First-principles data

According to r2SCAN+rVV10, the reaction SiH4(g) → SiH3* + H* (dissociative adsorption; SiH3 goes to the P atom and H to the In atom) at two top atoms that surface each other across a trough (bare In and bare P) on clean (110) InP (1.47 nm² cell) (remark: charges from the smooth valence density) has a transition-state Bader charge of the reacting indium atom of 0.94 e, a transition-state Bader charge of the reacting phosphorus atom of -1.10 e, a transition-state Bader charge of the reacting silicon atom of 2.43 e and a transition-state Bader charge of the reacting hydrogen atom of -0.43 e.